Computed values

Formula & Space group & Theory & Remark & Alloy formation enthalpy from the R3c parent compounds LiNbO$_3$ and LiTaO$_3$ [meV atom⁻¹] \\
\hline
ordered LiTa$_{0.5}$Nb$_{0.5}$O$_3$ & R3 & DFT (PBE) & doubtful: it includes the strain energy of another functional's geometry & 2.384 \\